DFT results

compound, space group, experiment, theory, remark, ΔE_f [eV per atom]
MnPd, "Pm-3m, no. 221", -, "PET-OMATPES (a learned potential that was trained on r2SCAN), at its own relaxed structure and not DFT's", in space group P4/mmm, -0.54
MgTa2O6, P42/mnm, -, "HSE06, corrected for spin-orbit coupling", -, -2.97
C40 CrSi2, P6222, "formation enthalpy = -100.4 kJ/mol (C40, 298 K)", HSE06+D3, -, -0.29
sulvanite Cu3S4V, "P-43m, no. 215", -, PBE, -, -0.62